Computed values

[HSE06 on r²SCAN geometries] amorphous multicomponent oxide with In, Ga and Zn cations in a mole ratio of 1:3:2, O atom (bonded to 1 In, 1 Ga and 2 Zn at 2.01 to 2.21 Å), defect-free, quenched sample 4 (remark: such values missed their lab check; a learned potential made the glass): nuclear quadrupole coupling constant C_Q of ¹⁷O = -2.64 MHz
[r²SCAN] amorphous ternary oxide containing indium and zinc in a mole ratio of 1 to 1, O atom (bonded to 4 In; 3.94 Å from the defect) at interstitial H (charge -1; as H on metal; nearest metals In at 1.8 Å, In at 2.0 Å, In at 2.9 Å, In at 2.9 Å and In at 3.0 Å) (remark: such values missed their lab check; a learned potential made the glass; usually not the lowest form at this charge): nuclear quadrupole coupling constant C_Q of ¹⁷O = -1.67 MHz, electric field gradient asymmetry parameter = 0.65